DFT results

SiO2(101) (α-cristobalite, single SiOH: 4.9 nm⁻²), O atom (in C2H8GaHfO3; bonded to H and Hf; accepting an H bond from O) of the adsorbed product of the step Hf-O-H* + GaMe3 → Hf-O-GaMe2* + CH4 (earlier: HfCl4 binds at O-H and loses Cl as HCl, then H2O replaces the grafted group's Cl with OH, releasing HCl (three times)), coverage 0.61 per nm² by r2SCAN+rVV10 (remark: the product may have lower forms) -> bond length O-H 0.96 Å, bond length O-Hf 1.99 Å, hydrogen-bond length from H to its acceptor (accepted from O) 1.87 Å, height above the adsorbate-free surface's top heavy atom 1.6 Å
am-Al2O3 with a surface OH concentration of 7.2 per nm², surface O atom (bonded to H and 2 Al; donating an H bond to O; 2.5 Å below the adsorbate-free surface's top heavy atom) beside intact adsorbed TiI4, coverage 0.90 per nm² by r2SCAN+rVV10 (remark: one small patch, and a learned potential made the glass; the surface is metastable, as it has a lower form; partly dissociated, with a bond stretched by over 18%; a bond of the surface opens) -> bond length O-H 1.01 Å, shortest bond length O-Al 1.78 Å, longest bond length O-Al 1.79 Å, hydrogen-bond length from H to its acceptor (donated to O) 1.65 Å